First-principles data

Formula, Case, Theory, Remark, "Energy difference from the polar Pca2_1 film, E − E_film(Pca2_1) [meV per formula unit]"
"HfO2:La,Ta (6.25 and 6.25 cat%, respectively) in the monoclinic P21/c phase", "clamped to the polar phase's (001) plane at 0% biaxial strain, in its own lowest orientation, one quasi-random Hf28La2Ta2O64 cell", DFT-LDA, not checked against measurements, -23.4
O-deficient orthorhombic Pca2_1 ZrO2 with uncompensated vacancies on 3.12% of the O sites, "clamped to the polar phase's (111) plane at +2% biaxial strain, in its own lowest orientation, Zr32O62 cell", HSE06 on r2SCAN+rVV10 geometries, not checked against measurements, 0.1
antipolar orthorhombic (Pbca) HfO2 with Lu on 6.25% of the cation sites and compensating vacancies on 1.56% of the O sites, "clamped to the polar phase's (111) plane at 0% biaxial strain, in its own lowest orientation, one quasi-random Hf30Lu2O63 cell", r2SCAN meta-GGA, not checked against measurements, -11.9
"ZrO2:Sn (Pca2₁, Sn on 6.25% of cation sites)", "clamped to the polar phase's (111) plane at -2% biaxial strain, in its own lowest orientation, one quasi-random Zr30Sn2O64 cell", r2SCAN meta-GGA, not checked against measurements, -0.4